First-principles data

Within PBE0, Ca$_{5}$MgTeS$_{5}$ (Cm) (remark: doubtful: it includes the strain energy of another functional's geometry) is found to have an enthalpy of mixing ΔH$_{mix}$ from the C2/m end members Ca$_{5}$MgS$_{6}$ and Ca$_{5}$MgTe$_{6}$ of 38.75 meV/atom.